Calculated properties

crystal  symmetry  theory  remark  ΔE_mix vs. Pnma Sc2O3 and Pnma Y2O3 [meV per atom]
monoclinic Y7ScO12  Pm  HSE06  doubtful: the cell and its end members may not have kept one structure  24.82